Calculated properties

* Al1 In2 O6 Sc1 (C2/m): PBEsol mean electron mass 0.30 electron masses
* Bi2 Ca1 Mg2 N6 Zn1 (P1): r²SCAN+D3(BJ)-ATM mean electron mass 0.14 electron masses
* Cd1 O6 Sr2 Zn3 (C2): HISS+SOC mean electron mass 0.33 electron masses
* Ba1 Se4 Tl2 (Cccm): HSE06 mean electron mass 0.35 electron masses
* CsTlTiCl5Br (Imm2): PBEsol mean electron mass 2.11 electron masses
* N4 Si1 Sn1 Zn2 (Pm): r2SCAN (remark: doubtful: the gap is so narrow that the bands may be inverted) mean electron mass 0.14 electron masses
* Mg1 Pb1 S1 Se1 (P1): r2SCAN mean electron mass 0.48 electron masses
* Al4 As1 N1 P2 (Pm): mTASK mean electron mass 0.24 electron masses